Task: estimate the DFT (HSE06) result for ZnMo2O4 (No. 227) (start: HSE06).
Answer: band gap of the HSE06 run from which G0W0 starts 2.44 eV

Q: What does DFT (HSE06) give for murdochite-type Ni6MnO8 (No. 225)?
A: The band gap of the HSE06 run from which G0W0 starts is 3.44 eV.

Task: estimate the DFT (HSE06) result for Mg2FeO4 (No. 65).
Answer: band gap of the HSE06 run from which G0W0 starts 3.08 eV

Q: What does DFT (HSE06) give for CaFe3Ti4O12 (No. 204)?
A: The band gap of the HSE06 run from which G0W0 starts is 2.03 eV.